Simulation summary

Compound; Symmetry; Method; Result
HfNb₂Zn; P4/mmm, No. 123; DFT (r2SCAN); "quadrupole coupling size (Nb) 10.8 MHz; highest NQR line (Nb) 1.78 MHz; field gradient Vzz (Zn) -0.80 ×10²¹ V/m²; field gradient's asymmetry (Zn) 0.00; quadrupole coupling size (Zn) 2.35 MHz; highest NQR line (Zn) 0.706 MHz"
BaIn₃MgRh; Pmma, No. 51; DFT (r2SCAN); "quadrupole coupling size (Mg) 16.1 MHz; highest NQR line (Mg) 4.78 MHz; field gradient Vzz (Rh) -2.69 ×10²¹ V/m²; field gradient's asymmetry (Rh) 0.14"
F₆LiMnNa₂; P2₁/c, No. 14; r²SCAN+U; "quadrupole coupling size (Li) 0.182 MHz; highest NQR line (Li) 0.093 MHz; field gradient Vzz (Mn) -9.15 ×10²¹ V/m²; field gradient's asymmetry (Mn) 0.13; quadrupole coupling size (Mn) 73.0 MHz; highest NQR line (Mn) 21.8 MHz"
InPd₃Ti; C2/m, No. 12; DFT (r2SCAN); "quadrupole coupling size (In) 78.2 MHz; highest NQR line (In) 12.6 MHz"